[r2SCAN] tetragonal LaY2Al2 [P4/mbm, #127]: field gradient Vzz (La) = 24.1 ×10²¹ V/m², field gradient's asymmetry (La) = 0.00, quadrupole coupling size (La) = 120 MHz, highest NQR line (La) = 25.8 MHz, field gradient Vzz (Y) = 6.47 ×10²¹ V/m², field gradient's asymmetry (Y) = 0.76
[r2SCAN] orthorhombic Au2GaBi [Pmmn, #59]: field gradient Vzz (Au) = -18.1 ×10²¹ V/m², field gradient's asymmetry (Au) = 0.19, quadrupole coupling size (Au) = 239 MHz, highest NQR line (Au) = 120 MHz
[r2SCAN] rhombohedral SrMgPtAg [R3m, #160]: field gradient Vzz (Pt) = 11.4 ×10²¹ V/m², field gradient's asymmetry (Pt) = 0.00
[r²SCAN+rVV10] monoclinic HgGa2Br8 [C2/c, #15]: field gradient Vzz (Hg) = -10.1 ×10²¹ V/m², field gradient's asymmetry (Hg) = 0.01, quadrupole coupling size (Hg) = 94.1 MHz, highest NQR line (Hg) = 47.1 MHz
[r2SCAN] tetragonal Co2PdPtSi2 [P4mm, #99]: field gradient Vzz (Pt) = -18.2 ×10²¹ V/m², field gradient's asymmetry (Pt) = 0.00
[r2SCAN] orthorhombic CsRuOsO6 [Imma, #74]: field gradient Vzz (Os) = -15.7 ×10²¹ V/m², field gradient's asymmetry (Os) = 0.84, quadrupole coupling size (Os) = 327 MHz, highest NQR line (Os) = 182 MHz
[r²SCAN+U] orthorhombic FeCr2IrO8 [Cmmm, #65]: field gradient Vzz (Ir) = -18.8 ×10²¹ V/m², field gradient's asymmetry (Ir) = 0.75, quadrupole coupling size (Ir) = 370 MHz, highest NQR line (Ir) = 202 MHz
[r2SCAN] tetragonal CrNiPdPt [I-4m2, #119]: field gradient Vzz (Ni) = 0.85 ×10²¹ V/m²